Within r2SCAN+rVV10, the reaction Si-CH3 + HCl → Si-Cl + CH4 of one molecule with one Si-CH3 bond in amorphous SiC:H dielectric whose H atomic fraction is 42% (represented by Si40C44H60) (at one 1.87 Å bond picked for a low transition state, with the attacked Si bonded to 1 H and 3 C, and the leaving C to 3 H and 1 Si at angles of 107°, 112° and 114° to the bond, at the transition state) (remark: the glass is a bond-switching model) is found to have an imaginary frequency ν‡ with the rest of the glass network frozen of 137 1/cm, a d(Si–C) between the attacked and leaving atoms of 2.55 Å, an internuclear distance r between the attacked silicon and the chlorine of the attacking molecule of 3.22 Å, a separation of the migrating hydrogen from the molecule-derived chlorine of 2.40 Å and a leaving C–transferred H separation of 1.12 Å. Within r2SCAN+rVV10, the reaction P=O + HF → P(F)-OH of one molecule with one P=O bond in borophosphosilicate glass (Si28B6P4O75, B:P:Si = 3:2:14) (at one 1.45 Å bond picked as typical, with the attacked P bonded to O at 1.45, O at 1.54, O at 1.57 and O at 1.60 Å, and the double bond's O to 1 P, at the transition state) (remark: the glass is a bond-switching model; other bonds change too; the highest of 2 saddles) is found to have an imaginary frequency ν‡ with the rest of the glass network frozen of 123 1/cm, a distance from the attacked P to the double bond's O of 1.50 Å, an internuclear distance r between the attacked phosphorus and the fluorine of the attacking molecule of 2.60 Å, a separation of the migrating hydrogen from the molecule-derived fluorine of 1.19 Å and a distance from the double bond's O to the transferred H of 1.18 Å. The reaction Si-N + HF → Si-F + H-N of one molecule with one Si-N bond in Si36N22C28H54 model of a-SiCN:H at 39 at% H (at one 1.77 Å bond picked for a low transition state, with the attacked Si bonded to 1 H and 3 N, and the leaving N to 1 H and 2 Si at angles of 114° and 126° to the bond, at the transition state) was studied in r2SCAN+rVV10 (remark: the glass is a bond-switching model; the highest of 2 saddles), where its imaginary frequency ν‡ with the rest of the glass network frozen equals 141 1/cm, its d(Si–N) between the attacked and leaving atoms equals 1.94 Å, its internuclear distance r between the attacked silicon and the fluorine of the attacking molecule equals 2.55 Å, its separation of the migrating hydrogen from the molecule-derived fluorine equals 1.90 Å and its leaving N–transferred H separation equals 1.03 Å. Within r2SCAN+rVV10, the reaction Si-CH3 + H2 → Si-H + CH4 of one molecule with one Si-CH3 bond in Si27C18O45H54 model of organosilicate glass (SiCOH) with a methyl-to-silicon ratio of 2:3 (at one 1.84 Å bond picked for a low product, with the attacked Si bonded to 3 O and 1 C, and the leaving C to 3 H and 1 Si at angles of 107°, 112° and 113° to the bond, at the transition state) (remark: the glass is a bond-switching model; other bonds change too) is found to have an imaginary frequency ν‡ with the rest of the glass network frozen of 1187 1/cm, a d(Si–C) between the attacked and leaving atoms of 2.15 Å, a Si–H distance (attacked atom to the molecule's attacking atom) of 1.69 Å, an interatomic distance between the reacting molecule's attacking H and the migrating H of 1.15 Å and a leaving C–transferred H separation of 1.33 Å. The reaction Si-O + HF → Si-F + H-O of one molecule with one Si-O bond in normal-density amorphous SiO2 generated by bond switching (at one 1.64 Å bond picked for a low product, with the attacked Si bonded to 4 O, and the leaving O to 2 Si at an angle of 143° to the bond, at the transition state) was studied in r2SCAN+rVV10 (remark: the glass is a bond-switching model), where its imaginary frequency ν‡ with the rest of the glass network frozen equals 536 1/cm, its d(Si–O) between the attacked and leaving atoms equals 1.82 Å, its internuclear distance r between the attacked silicon and the fluorine of the attacking molecule equals 1.95 Å, its separation of the migrating hydrogen from the molecule-derived fluorine equals 1.20 Å and its leaving O–transferred H separation equals 1.18 Å. The reaction Si-O + HF → Si-F + H-O of one molecule with one Si-O bond in amorphous silicon oxycarbide with 9% C and no H (modelled as Si42C10O64) (at one 1.68 Å bond picked for a low product, with the attacked Si bonded to 3 O and 1 C, and the leaving O to 2 Si at an angle of 125° to the bond, at the transition state) was studied in r2SCAN+rVV10 (remark: the glass is a bond-switching model), where its imaginary frequency ν‡ with the rest of the glass network frozen equals 256 1/cm, its d(Si–O) between the attacked and leaving atoms equals 1.85 Å, its internuclear distance r between the attacked silicon and the fluorine of the attacking molecule equals 2.05 Å, its separation of the migrating hydrogen from the molecule-derived fluorine equals 1.05 Å and its leaving O–transferred H separation equals 1.36 Å. Within r2SCAN+rVV10, the reaction Ta-O + H2O → Ta-OH + H-O of one molecule with one Ta-O bond in amorphous Ta2O5 (at one 2.07 Å bond picked as typical, with the attacked Ta bonded to 6 O, and the leaving O to 3 Ta at angles of 106° and 106° to the bond, at the transition state) (remark: a learned potential made the glass; other bonds change too; the attacked bond doesn't fully break) is found to have an imaginary frequency ν‡ with the rest of the glass network frozen of 297 1/cm, a d(Ta–O) between the attacked and leaving atoms of 2.24 Å, an internuclear distance r between the attacked tantalum and the oxygen of the attacking molecule of 2.45 Å, a separation of the migrating hydrogen from the molecule-derived oxygen of 1.32 Å and a leaving O–transferred H separation of 1.12 Å. Within r2SCAN+rVV10, the reaction P-O + H2O → P-OH + H-O of one molecule with one P-O bond in PSG with a cation fraction P/(P + Si) of 1/9 (model Si32P4O74) (at one 1.58 Å bond picked for a low transition state and for a low product, with the attacked P bonded to 4 O, and the leaving O to 1 P and 1 Si at an angle of 147° to the bond, at the transition state) (remark: the glass is a bond-switching model; the highest of 2 saddles; the H passes by way of another atom; a higher saddle may lie on the way) is found to have an imaginary frequency ν‡ with the rest of the glass network frozen of 1096 1/cm, a d(P–O) between the attacked and leaving atoms of 1.58 Å, an internuclear distance r between the attacked phosphorus and the oxygen of the attacking molecule of 2.01 Å, a separation of the migrating hydrogen from the molecule-derived oxygen of 1.25 Å and a leaving O–transferred H separation of 2.80 Å. Within r2SCAN+rVV10, the reaction Si-H + H2 → Si-H + H2 of one molecule with one Si-H bond in a-SiN:H ([H] = 20 at.%, cell composition Si44N62H26) (at one 1.48 Å bond picked as typical, with the attacked Si bonded to 1 H and 3 N, and the leaving H to 1 Si, at the transition state) (remark: the glass is a bond-switching model; other bonds change too) is found to have an imaginary frequency ν‡ with the rest of the glass network frozen of 1217 1/cm, a d(Si–H) between the attacked and leaving atoms of 1.72 Å, a Si–H distance (attacked atom to the molecule's attacking atom) of 1.67 Å, an interatomic distance between the reacting molecule's attacking H and the migrating H of 1.13 Å and a distance of the transferred hydrogen atom from the leaving hydrogen atom of 0.99 Å. Within r2SCAN+rVV10, the reaction Si-O + HF → Si-F + H-O of one molecule with one Si-O bond in organosilicate glass (SiCOH) with CH2 as a quarter of its bridges (modelled as Si32C16O48H32) (at one 1.62 Å bond picked for a low product, with the attacked Si bonded to 4 O, and the leaving O to 2 Si at an angle of 162° to the bond, at the transition state) (remark: the glass is a bond-switching model) is found to have an imaginary frequency ν‡ with the rest of the glass network frozen of 316 1/cm, a d(Si–O) between the attacked and leaving atoms of 1.80 Å, an internuclear distance r between the attacked silicon and the fluorine of the attacking molecule of 1.97 Å, a separation of the migrating hydrogen from the molecule-derived fluorine of 1.28 Å and a leaving O–transferred H separation of 1.10 Å. Within r2SCAN+rVV10, the reaction Si-C + H2O → Si-OH + H-C of one molecule with one Si-C bond in amorphous SiOCN with 11 at.% H (Si40O40N18C10H14 model) (at one 1.88 Å bond picked as typical, with the attacked Si bonded to 2 O, 1 N and 1 C, and the leaving C to 4 Si at angles of 105°, 111° and 122° to the bond, at the transition state) (remark: the glass is a bond-switching model) is found to have an imaginary frequency ν‡ with the rest of the glass network frozen of 903 1/cm, a d(Si–C) between the attacked and leaving atoms of 2.31 Å, an internuclear distance r between the attacked silicon and the oxygen of the attacking molecule of 1.77 Å, a separation of the migrating hydrogen from the molecule-derived oxygen of 1.26 Å and a leaving C–transferred H separation of 1.29 Å. Within r2SCAN+rVV10, the reaction As-As + H2O → As-OH + H-As of one molecule with one As-As bond in a-As2Se3 (at one 2.52 Å bond picked for a low transition state, with the attacked As bonded to 2 Se and 1 As, and the leaving As to 2 Se and 1 As at angles of 86° and 96° to the bond, at the transition state) (remark: a learned potential made the glass; other bonds change too; the highest of 2 saddles) is found to have an imaginary frequency ν‡ with the rest of the glass network frozen of 800 1/cm, an As(attacked)–As(leaving) distance of 3.60 Å, an internuclear distance r between the attacked arsenic and the oxygen of the attacking molecule of 1.99 Å, a separation of the migrating hydrogen from the molecule-derived oxygen of 1.22 Å and a leaving As–transferred H separation of 1.83 Å. The reaction Hf-O + H2O → Hf-OH + H-O of one molecule with one Hf-O bond in a-Hf2Si2O5N2 (at one 2.36 Å bond picked as typical, with the attacked Hf bonded to 6 O and 1 N, and the leaving O to 3 Hf at angles of 91° and 124° to the bond, at the transition state) was studied in r2SCAN+rVV10 (remark: a learned potential made the glass; other bonds change too), where its imaginary frequency ν‡ with the rest of the glass network frozen equals 305 1/cm, its d(Hf–O) between the attacked and leaving atoms equals 3.15 Å, its internuclear distance r between the attacked hafnium and the oxygen of the attacking molecule equals 2.19 Å, its separation of the migrating hydrogen from the molecule-derived oxygen equals 1.22 Å and its leaving O–transferred H separation equals 1.19 Å. The reaction Si-N + HF → Si-F + H-N of one molecule with one Si-N bond in amorphous SiBCN with 8 at.% H (Si28B24N54C8H10 model) (at one 1.86 Å bond picked for a low transition state, with the attacked Si bonded to 3 N and 1 C, and the leaving N to 3 Si at angles of 107° and 119° to the bond, at the transition state) was studied in r2SCAN+rVV10 (remark: the glass is a bond-switching model; the attacked bond doesn't fully break), where its imaginary frequency ν‡ with the rest of the glass network frozen equals 176 1/cm, its d(Si–N) between the attacked and leaving atoms equals 1.95 Å, its internuclear distance r between the attacked silicon and the fluorine of the attacking molecule equals 2.70 Å, its separation of the migrating hydrogen from the molecule-derived fluorine equals 1.25 Å and its leaving N–transferred H separation equals 1.20 Å. The reaction Si-N + H2 → Si-H + H-N of one molecule with one Si-N bond in a-Si3N4 (at one 1.79 Å bond picked for a low transition state, with the attacked Si bonded to 4 N, and the leaving N to 3 Si at angles of 108° and 123° to the bond, at the transition state) was studied in r2SCAN+rVV10 (remark: a learned potential made the glass; other bonds change too), where its imaginary frequency ν‡ with the rest of the glass network frozen equals 1155 1/cm, its d(Si–N) between the attacked and leaving atoms equals 2.00 Å, its Si–H distance (attacked atom to the molecule's attacking atom) equals 1.64 Å, its interatomic distance between the reacting molecule's attacking H and the migrating H equals 0.97 Å and its leaving N–transferred H separation equals 1.40 Å. Within r2SCAN+rVV10, the reaction Ti-O + H2O → Ti-OH + H-O of one molecule with one Ti-O bond in a-TiO2 (at one 1.92 Å bond picked for a low transition state, with the attacked Ti bonded to 5 O, and the leaving O to 3 Ti at angles of 105° and 114° to the bond, at the transition state) (remark: a learned potential made the glass; other bonds change too; the attacked bond doesn't fully break) is found to have an imaginary frequency ν‡ with the rest of the glass network frozen of 384 1/cm, a d(Ti–O) between the attacked and leaving atoms of 2.07 Å, an internuclear distance r between the attacked titanium and the oxygen of the attacking molecule of 2.37 Å, a separation of the migrating hydrogen from the molecule-derived oxygen of 1.36 Å and a leaving O–transferred H separation of 1.09 Å. Within r2SCAN+rVV10, the reaction Si-O + HF → Si-F + H-O of one molecule with one Si-O bond in a-MgSiO3 (at one 1.59 Å bond picked for a low transition state, with the attacked Si bonded to 4 O, and the leaving O to 1 Si and 2 Mg at angles of 90° and 135° to the bond, at the transition state) (remark: a learned potential made the glass; other bonds change too; the highest of 2 saddles; the attacked bond doesn't fully break) is found to have an imaginary frequency ν‡ with the rest of the glass network frozen of 67 1/cm, a d(Si–O) between the attacked and leaving atoms of 1.68 Å, an internuclear distance r between the attacked silicon and the fluorine of the attacking molecule of 2.17 Å, a separation of the migrating hydrogen from the molecule-derived fluorine of 1.58 Å and a leaving O–transferred H separation of 1.00 Å. The reaction Si-O + NH3 → Si-NH2 + H-O of one molecule with one Si-O bond in Si40O70 model of amorphous SiOₓ with x = 1.75 (at one 1.63 Å bond picked for a low product, with the attacked Si bonded to 4 O, and the leaving O to 2 Si at an angle of 139° to the bond, at the transition state) was studied in r2SCAN+rVV10 (remark: the glass is a bond-switching model), where its imaginary frequency ν‡ with the rest of the glass network frozen equals 124 1/cm, its d(Si–O) between the attacked and leaving atoms equals 2.51 Å, its internuclear distance r between the attacked silicon and the nitrogen of the attacking molecule equals 1.83 Å, its separation of the migrating hydrogen from the molecule-derived nitrogen equals 1.05 Å and its leaving O–transferred H separation equals 1.69 Å. The reaction Si-O + H2O → Si-OH + H-O of one molecule with one Si-O bond in OH-containing amorphous SiO2 (OH/Si molar ratio 1/6, cell composition Si36O75H6) (at one 1.62 Å bond picked as typical, with the attacked Si bonded to 4 O, and the leaving O to 2 Si at an angle of 142° to the bond, at the transition state) was studied in r2SCAN+rVV10 (remark: the glass is a bond-switching model), where its imaginary frequency ν‡ with the rest of the glass network frozen equals 621 1/cm, its d(Si–O) between the attacked and leaving atoms equals 1.92 Å, its internuclear distance r between the attacked silicon and the oxygen of the attacking molecule equals 1.88 Å, its separation of the migrating hydrogen from the molecule-derived oxygen equals 1.18 Å and its leaving O–transferred H separation equals 1.22 Å. Within r2SCAN+rVV10, the reaction Si-N + H2O → Si-OH + H-N of one molecule with one Si-N bond in a-Si2N2O (at one 1.87 Å bond picked for a low product, with the attacked Si bonded to 1 O and 3 N, and the leaving N to 3 Si at angles of 89° and 153° to the bond, at the transition state) (remark: a learned potential made the glass; the highest of 2 saddles; a higher saddle may lie on the way) is found to have an imaginary frequency ν‡ with the rest of the glass network frozen of 587 1/cm, a d(Si–N) between the attacked and leaving atoms of 2.66 Å, an internuclear distance r between the attacked silicon and the oxygen of the attacking molecule of 1.82 Å, a separation of the migrating hydrogen from the molecule-derived oxygen of 1.11 Å and a leaving N–transferred H separation of 1.63 Å. The reaction Si-O + HCl → Si-Cl + H-O of one molecule with one Si-O bond in amorphous fluorinated silicon oxide (SiOF) with 7 at.% fluorine (simulation cell Si36F8O68) (at one 1.62 Å bond picked for a low product, with the attacked Si bonded to 1 F and 3 O, and the leaving O to 2 Si at an angle of 135° to the bond, at the transition state) was studied in r2SCAN+rVV10 (remark: the glass is a bond-switching model), where its imaginary frequency ν‡ with the rest of the glass network frozen equals 251 1/cm, its d(Si–O) between the attacked and leaving atoms equals 1.78 Å, its internuclear distance r between the attacked silicon and the chlorine of the attacking molecule equals 2.46 Å, its separation of the migrating hydrogen from the molecule-derived chlorine equals 1.68 Å and its leaving O–transferred H separation equals 1.11 Å. The reaction Si-C + NH3 → Si-NH2 + H-C of one molecule with one Si-C bond in Si46N32C26H28 model of a-SiCN:H at 21 at% H (at one 1.9 Å bond picked as typical, with the attacked Si bonded to 2 N and 2 C, and the leaving C to 2 H and 2 Si at angles of 107°, 110° and 112° to the bond, at the transition state) was studied in r2SCAN+rVV10 (remark: the glass is a bond-switching model; the highest of 2 saddles; a higher saddle may lie on the way), where its imaginary frequency ν‡ with the rest of the glass network frozen equals 145 1/cm, its d(Si–C) between the attacked and leaving atoms equals 2.69 Å, its internuclear distance r between the attacked silicon and the nitrogen of the attacking molecule equals 1.81 Å, its separation of the migrating hydrogen from the molecule-derived nitrogen equals 1.04 Å and its leaving C–transferred H separation equals 2.53 Å. Within r2SCAN+rVV10, the reaction Zr-O + H2O → Zr-OH + H-O of one molecule with one Zr-O bond in a-ZrO2 (at one 2.05 Å bond picked as typical, with the attacked Zr bonded to 6 O, and the leaving O to 3 Zr at angles of 99° and 125° to the bond, at the transition state) (remark: a learned potential made the glass; other bonds change too; the attacked bond doesn't fully break) is found to have an imaginary frequency ν‡ with the rest of the glass network frozen of 340 1/cm, a d(Zr–O) between the attacked and leaving atoms of 2.09 Å, an internuclear distance r between the attacked zirconium and the oxygen of the attacking molecule of 2.86 Å, a separation of the migrating hydrogen from the molecule-derived oxygen of 1.23 Å and a leaving O–transferred H separation of 1.19 Å. Within r2SCAN+rVV10, the reaction Hf-O + H2O → Hf-OH + H-O of one molecule with one Hf-O bond in a-HfO2 (at one 1.92 Å bond picked for a low transition state and for a low product, with the attacked Hf bonded to 7 O, and the leaving O to 2 Hf at an angle of 113° to the bond, at the transition state) (remark: a learned potential made the glass; other bonds change too; the attacked bond doesn't fully break) is found to have an imaginary frequency ν‡ with the rest of the glass network frozen of 497 1/cm, a d(Hf–O) between the attacked and leaving atoms of 2.02 Å, an internuclear distance r between the attacked hafnium and the oxygen of the attacking molecule of 2.58 Å, a separation of the migrating hydrogen from the molecule-derived oxygen of 1.20 Å and a leaving O–transferred H separation of 1.20 Å.